Calculated properties

compound & space group & case & theory & result \\
\hline
RaSrCaFeS$_6$ & F$\bar{4}$3m & ferromagnetic (111) sheets with alternating magnetization & DFT (r2SCAN) & magnetization M 0.00 μB per atom \\
ordered In$_{0.75}$Al$_{0.25}$P$_{0.75}$As$_{0.25}$ & Cm & - & DFT (LDA) & calculated minimum direct band gap 0.830 eV \\
Pb$_2$SnS$_3$ & Pmmn & - & DFT (LDA) & θ$_D$^el 254.2 K \\
Ni$_4$Pt$_4$Cu & I4/mmm & - & DFT (PBEsol) & cell parameter a 7.914 angstrom; lattice parameter c 3.668 angstrom; density ρ 15.59 g cm⁻³; average nearest-neighbor distance ⟨d$_{NN}$⟩ 2.562 angstrom; shortest Cu nearest-neighbour distance 2.619 angstrom; first-shell Cu bond distance (max.) 2.707 angstrom \\
C2N4O4Se3 & C2/c & - & GW (G₀W₀@r2SCAN) & calculated band-gap energy 2.86 eV \\
La2RhNiB2N2 & P-4m2 & - & PBEsol+DMFT & calculated band-gap energy 0.00 eV \\
ordered BaRu$_2$As$_{1.5}$P$_{0.5}$ & Amm2 & - & DFT (r2SCAN) & density ρ 7.353 g cm⁻³; average nearest-neighbor distance ⟨d$_{NN}$⟩ 2.565 angstrom; cell parameter a 5.841 angstrom; lattice constant b 5.841 angstrom; lattice parameter c 12.37 angstrom; avg. NN distance at the Ba site (20 neighbors) 3.706 angstrom \\
ordered Sn$_{0.25}$Ge$_{0.125}$Si$_{0.625}$ & Amm2 & - & PET-MAD-S 1.6 (machine-learned potential) & θ$_D$^el 365.5 K \\